crystal, symmetry, case, theory, change in relaxation volume upon pair formation [Å3], maximum host-atom displacement [Å], net Bader charge of magnesium [e], shortest magnesium-copper distance [Å], distance of the magnesium atom from its nominal lattice position [Å], net Bader charge of sulfur [e]
copper (Cu), Fm-3m, "substitutional Mg-S pair (both on Cu sites), 108-site supercell, pair separation 3.48 Å, lattice-site separation 3.57 Å, 4 common host neighbors", r2SCAN, 0.7, 0.08, 1.53, 2.57, 0.03, -0.75